Calculated properties

formula & space group & system & theory & remark & E$_f$ [eV] \\
\hline
monoclinic Cd$_5$S$_3$Se$_2$ & #5 & point defect V$_\text{Cd}^{×}$ (site 3 of 3), 30-atom supercell, referenced to the pure elements & DFT (r2SCAN) & - & 4.38 \\
cubic V$_6$PtNi & #200 & point defect Ni$_\text{V}^{×}$, 32-atom supercell, referenced to the pure elements & DFT (r2SCAN) & - & 0.33 \\
triclinic V$_2$AgO$_6$ & #2 & point defect v$_\text{O}^{×}$ (site 3 of 3), 36-atom supercell, referenced to the pure elements & DFT (r2SCAN) & doubtful: it includes the strain energy of another functional's geometry & 1.96 \\
trigonal LaPt$_3$PdB & #162 & point defect V$_\text{B}^{×}$, 36-atom supercell, referenced to the pure elements & DFT (r2SCAN) & - & 0.57 \\
monoclinic PbSn$_3$S$_4$ & #6 & point defect Pb$_\text{i}^{×}$, 32-atom supercell, referenced to the pure elements & r2SCAN+rVV10 & - & 3.01 \\
tetragonal HfZrGe$_2$As$_2$ & #99 & point defect V$_\text{Hf}^{×}$, 24-atom supercell, referenced to the pure elements & hybrid DFT (HSE06) & doubtful: it includes the strain energy of another functional's geometry & 5.57 \\
cubic AgCu$_3$V$_4$O$_{12}$ & #204 & point defect v$_\text{O}^{×}$, 40-atom supercell, referenced to the pure elements & DFT (r2SCAN) & doubtful: the cells may be in different spin or electronic states, so their differences needn't come from the stated change & 2.68 \\
monoclinic Zr$_5$P$_2$Se$_4$ & #12 & point defect V$_\text{Zr}^{×}$ (site 2 of 3), 33-atom supercell, referenced to the pure elements & PET-OMat-S (machine-learned potential) & doubtful: it includes the strain energy of another functional's geometry & 1.95 \\
double perovskite cesium sodium bismuth chloride & - & point defect V$_\text{Cs}^{×}$, 30-atom supercell, referenced to the pure elements & r2SCAN+D4 & - & 5.72 \\
monoclinic Cd$_3$Ga$_2$GeO$_8$ & #8 & point defect V$_\text{O}^{×}$ (site 5 of 8), 28-atom supercell, referenced to the pure elements & BEEF-vdW & - & 2.46 \\
tetragonal RuAuZn$_2$ & #123 & point defect Au$_\text{Ru}^{×}$, 32-atom supercell, referenced to the pure elements & hybrid DFT (HSE06) & doubtful: it includes the strain energy of another functional's geometry & -0.19 \\
orthorhombic Zr$_2$TiGeO$_8$ & #21 & point defect Zr$_\text{Ti}^{×}$, 48-atom supercell, referenced to the pure elements & DFT (PBEsol) & - & -0.93 \\